Simulation summary

We ran r²SCAN+rVV10 on a HgAuTeI(001) slab (No. 51) and found that its surface energy is 0.3 J/m^2.
When the (11-20) surface of Mg9Zn3GeSe13 (R3) is calculated with DFT (r2SCAN), the surface energy is 0.5 J/m^2.
When a Ca7CdZn16Sb16(001) slab (No. 12) is calculated with DFT (r2SCAN), the surface energy is 0.3 J/m^2.
We ran r²SCAN+rVV10 on an AcSi2(21-30) slab (No. 191) and found that its surface energy is 0.9 J/m^2.
When a URh6Sn(001) slab (No. 123) is calculated with DFT (r2SCAN), the surface energy is 1.7 J/m^2.
When the (001) surface of parawollastonite (CaSiO3) (P21/c) is calculated with DFT (r2SCAN), the surface energy is 0.8 J/m^2.
When the (10-13) surface of Hf2W3Al (P63/mmc) is calculated with DFT (r2SCAN), the surface energy is 2.7 J/m^2.
We ran r²SCAN+rVV10 on an InPaO3(11-20) slab (No. 160) and found that its surface energy is 0.9 J/m^2.
When a Li3TaO4(120) slab (No. 31) is calculated with DFT (r2SCAN), the surface energy is 0.6 J/m^2.
When a W2TeI2(100) slab (No. 63) is calculated with r²SCAN+rVV10, the surface energy is 0.1 J/m^2.
When a NaAlP2S6(001) slab (No. 5) is calculated with r²SCAN+rVV10, the surface energy is 0.1 J/m^2.
When the (0001) surface of PbSn2Te4 (R-3m) is calculated with r²SCAN+rVV10, the surface energy is 0.2 J/m^2.
When a cubic Sc2O3(111) slab (No. 206) is calculated with DFT (r2SCAN), the surface energy is 1.1 J/m^2.
When a K4ZnO3(1-10) slab (No. 2) is calculated with DFT (r2SCAN), the surface energy is 0.4 J/m^2.
When the (021) surface of HoSnGe (Cmcm) is calculated with DFT (r2SCAN), the surface energy is 0.9 J/m^2.
When a CaLa2Co2ThO8(001) slab (No. 123) is calculated with DFT (r2SCAN), the surface energy is 0.8 J/m^2.
We ran r²SCAN+rVV10 on an ordered CdSe0.25S0.75(110) slab (No. 31) and found that its surface energy is 0.5 J/m^2.
We ran r²SCAN+rVV10 on the (211) surface of KVO3 (P4mm) (remark: may be polar) and found that its surface energy is 0.6 J/m^2.
When a Mg2Ag3Ga(121) slab (No. 65) is calculated with DFT (r2SCAN), the surface energy is 0.8 J/m^2.
We ran r²SCAN+U on the (010) surface of CuAl3O6 (Cm) and found that its surface energy is 2.1 J/m^2.
We ran DFT (r2SCAN) on an ordered MnGe0.25Si0.75(01-12) slab (No. 146) and found that its surface energy is 1.6 J/m^2.
We ran DFT (r2SCAN) on the (0001) surface of La3InO6 (R-3) (remark: perhaps lowered by a distortion) and found that its surface energy is 1.0 J/m^2.
When a NdAcON(111) slab (No. 123) is calculated with DFT (r2SCAN), the surface energy is 1.0 J/m^2.
We ran DFT (r2SCAN) on a Fe3CoSi4(2-1-13) slab (No. 146) and found that its surface energy is 2.3 J/m^2.
We ran DFT (r2SCAN) on a Bi4B6O15(001) slab (No. 15) and found that its surface energy is 0.4 J/m^2.
When a Pd2HfGa(11-22) slab (No. 194) is calculated with DFT-PBEsol, the surface energy is 1.9 J/m^2.
We ran DFT (r2SCAN) on a PaGa3(10-11) slab (No. 194) and found that its surface energy is 1.2 J/m^2.
When an ArXe35(20-21) slab (No. 187) is calculated with r²SCAN+rVV10, the surface energy is 0.1 J/m^2.
We ran DFT (r2SCAN) on a Zr2GeO6(110) slab (No. 15) and found that its surface energy is 1.4 J/m^2.
When a Ba3Sc2Te2O12(111) slab (No. 115) is calculated with DFT (r2SCAN), the surface energy is 1.2 J/m^2.
We ran DFT (r2SCAN) on an OsIr2(101) slab (No. 71) and found that its surface energy is 2.7 J/m^2.
When the (111) surface of YCu7O12 (Im-3) is calculated with DFT (r2SCAN) (remark: may be polar), the surface energy is 1.4 J/m^2.